DFT results

Crystal	Method	Remark	Reaction energy (electronic) [eV]	Free energy of reaction, ΔGr, at 200 °C and a partial pressure of 1 bar for each gas [eV]	Free energy of reaction, ΔGr, at 300 °C and a partial pressure of 1 bar for each gas [eV]	Free energy of reaction, ΔGr, at 400 °C and a partial pressure of 1 bar for each gas [eV]
the reaction 1/3 [CuCl]3(g) + 1/6 (CH3)3CNH2(g) → Cu(s) + 1/6 CH3CCH(g) + 1/6 HCN(g) + HCl(g)	RPBE//rev-vdW-DF2	this method missed its lab check, putting depositions too far uphill	0.80	0.16	0.05	-0.06